Simulation summary

Crystal & System & Functional & Remark & Binding energy of the C 1s photoemission line (zero at the Fermi level, calibrated using one measured line) [eV] \\
\hline
pristine Co(0001) & C atom (in C11H10Co2O5; bonded to 2 C and 2 Co) of the adsorbed product of the step CCTBA → CO* + C11H10Co2O5* (CCTBA dissociates at its Co-C bond), adsorbed at a surface density of 1.19 × 10¹⁴ per cm² & r²SCAN ΔSCF on r²SCAN+rVV10 geometries & its lab check passed, but had no case like this; the product may have lower forms & 283.64 \\